DFT results

When Se substituting for P ($\mathrm{Se_{P}}$) (3-fold site) in Al$_5$BN$_4$P$_2$ (space group P3m1) (1 of 8 replaced) is calculated with PBE+D3 (remark: doubtful: it includes the strain energy of another functional's geometry), the substitutional energy is 1.4 eV.
We ran r2SCAN meta-GGA on Zn substituting for Ga ($\mathrm{Zn_{Ga}}$) in InGa$_2$As$_2$Sb (space group Cm) ((001) biaxial strain ε$_∥$ = -1% (ordered-cell indexing), 1 of 10 sublattice sites) and found that its substitutional energy is 0.3 eV.